Simulation summary

Calculations on fluorine substituting for carbon (F_{C}) (next to 6 Zr) in TiZr5C6 (P-1, triclinic) (1 in 18) with HSE06 yield a density of states within about 0.4 eV of the Fermi level of 0.137 states/eV per atom.
Calculations on the (110) surface of TiFeCuAl (F-43m) (4.1 Å film) with r2SCAN (remark: doubtful: it includes the strain energy of another functional's geometry) yield a surface energy of 2.03 J/m2.
Calculations on the (110) face of MoV (Fd-3m, cubic) (4.3 Å film) with HSE06 (remark: doubtful: it includes the strain energy of another functional's geometry) yield a surface energy of 3.09 J/m2.
Calculations on MoW3V3 (P-1, triclinic) with r2SCAN yield a formation energy of -0.09 eV/atom.
With PBEsol, we obtain for the (100) face of SnAg2STe2 (Cmc21, orthorhombic) (6.6 Å film) a surface energy of 0.17 J/m2.
Calculations on the (0001) surface of TiCo3 (P63/mmc) (10.3 Å film) with r2SCAN+rVV10 (remark: doubtful) yield a work function of 4.92 eV.
With PBEsol, we obtain for the (001) surface of Y2Al (Pnma) (18.7 Å film) a surface energy of 1.36 J/m2.
With r2SCAN, we obtain for Zn2NiY3 (P2/m, monoclinic) a density of states within about 0.4 eV of the Fermi level of 0.629 states/eV per atom, a shear modulus (Hill average) of 36.46 GPa, a Young's modulus (Hill average) of 93.58 GPa, a Poisson's ratio (Hill average) of 0.283, a longitudinal speed of sound in a polycrystal of 4.512 km/s and a transverse speed of sound in a polycrystal of 2.481 km/s.
Calculations on CaZrNbVO8 (I-4m2) with PBEsol yield an electron effective mass of 0.87 m_e.
Calculations on a neutral lanthanum-on-gallium antisite (La_{Ga}) in GaIr3La2 (R-3m, rhombohedral) (24-atom cell, from the pure elements) with PBEsol yield a formation energy of 2.20 eV.
With PBEsol, we obtain for the (100) face of NiCo5Ir (I4mm, tetragonal) (5.1 Å film) (remark: doubtful: the cells may differ in a second way, such as a distortion that only some of them made, so their differences needn't come from the stated change) a surface energy of 2.77 J/m2.
With vdW-DF-cx, we obtain for a neutral La vacancy in La2YO3 (P-3m1) (24-atom cell) a density of states within about 0.4 eV of the Fermi level of 0.374 states/eV per atom.
Calculations on a neutral astatine vacancy defect (Vac_{At}) in thallium astatide (Fm-3m, cubic) (32-atom cell, Tl-rich) with PET-MAD-S 1.6 (machine-learned potential) yield a formation energy of -0.21 eV.
Calculations on the (001) surface of VW (Fd-3m) (12.2 Å film) with AM05 yield a work function of 3.11 eV.
Calculations on a neutral P-on-As antisite (next to 3 Al and 1 In) in In3AlP3As (R3m) (48-atom cell) with LDA yield a theoretical widest gap near the Fermi level of 0.383 eV and a theoretical gap between filled and empty levels of 0.383 eV.
With r2SCAN-L, we obtain for Hf substituting for Pd (site 1 of 2) in D022 NbPd3 (I4/mmm) (1 in 27) (remark: doubtful: it includes the strain energy of another functional's geometry) a substitution energy of 0.35 eV.